Computed values

Within r²SCAN+rVV10 on rescaled rev-vdW-DF2 geometries, the Ge_Al defect in the topmost plane of the Al-terminated (110) surface of Al₃Ta (remark: the same calculation in rev-vdW-DF2 missed its lab check on pure metals) is found to have a Ge_Al defect formation energy with chemical potentials from solid Ge and solid Al of -0.07 eV and a segregation energy ΔE_seg referenced to a like site 5.3 Å beneath the surface (negative values favour this site) of -0.65 eV. Within RPBE on rescaled rev-vdW-DF2 geometries, a single Ge_Ru defect on a site 3.9 Å under the stepped (101̄5) surface of Ru (remark: the same calculation in rev-vdW-DF2 missed its lab check on pure metals) is found to have a Ge_Ru defect formation energy with chemical potentials from solid Ge and solid Ru of 0.21 eV.